Calculated properties

With PBEsol, we obtain for cubic CoMgCr4O8 (space group F-43m, #216) (remark: not the ground state) a net magnetization of 1.07 μB per atom. Calculations on Sr2ZrRuO6 (space group I4/m) (+2% biaxial strain in the (001) plane, other dimensions held) with LDA yield a net magnetization of 0.20 μB per atom. With PBE, we obtain for cubic Ir4Mn3Al (space group Im-3m, #229) a net magnetization of 1.49 μB per atom. With r2SCAN, we obtain for trigonal FePt5 (space group P-3m1, #164) a net magnetization of 0.77 μB per atom. Calculations on Fe2Co2Pd3Ni (space group P2/m) (+0.8% biaxial strain in the (001) plane) with WC yield a net magnetization of 1.42 μB per atom. With PBE, we obtain for NaMnH3 (space group Pm-3m) (-1.5% biaxial strain in the (111) plane) (remark: not the ground state) a net magnetization of 0.00 μB per atom. With PBEsol, we obtain for cubic CoPt (space group Pm-3m, #221) a net magnetization of 1.13 μB per atom. Experiment gives CoPt (L1_0, P4/mmm) a saturation moment per atom of 0.95 μB (sample only partially ordered, neutron diffraction). With r2SCAN, we obtain for monoclinic CuVOF4 (space group P2_1/c, #14) a net magnetization of 0.00 μB per atom. Calculations on monoclinic Pb3Co2Si4O14 (space group C2, #5) with r2SCAN yield a net magnetization of 0.35 μB per atom. Calculations on orthorhombic MnCo (space group Amm2, #38) with r2SCAN yield a net magnetization of 0.00 μB per atom. Calculations on tetragonal Fe3Co2Mn (space group P4/mmm, #123) (-2% biaxial strain in the (001) plane) with PBE yield a net magnetization of 2.01 μB per atom. With PBEsol, we obtain for L12 Fe3Au (remark: doubtful) a net magnetization of 1.97 μB per atom.